We ran r²SCAN+rVV10 with HSE06 band edges on a vertical LaOBr/HfS2 heterostructure of monolayers (remark: this method failed a lab check: barrier for holes) and found that its valence band lineup (bottom layer measured from the top layer) is 1.02 eV.
We ran r²SCAN+rVV10 on bcc Nb(110)/cubic Ba2MgWO6(110) and found that its minimum distance across the interface d_min is 2.23 Å and its interface dipole (ID) is 1.74 eV.